DFT results

BEEF-vdW on rev-vdW-DF2 geometries gives an ordered monolayer of C6H6O (R-OH → RO* + H*, R = phenyl, H* on a surface anion) on bare (110) surface of RuO2 (2.55 molecules per nm², 1 per cell) (remark: this kind of calculation missed its lab check; r2SCAN+rVV10's magnetism here may be an artefact; such changes were mostly too negative; without spin, though the layer may be magnetic) a coating-induced work function change of -0.71 eV. DD-PBE0 on r2SCAN geometries gives a single interstitial Ge atom in a-SiBCN:H with 8% H (charge +2, Fermi level at mid-gap, mean over cells' lowest sites) (remark: not checked against measurements; the glass is a bond-switching model; the guest binds to a flaw of the glass in some cells; the glass settled further in some cells) a solution energy with a gas-phase Ge atom as reference of -3.05 eV.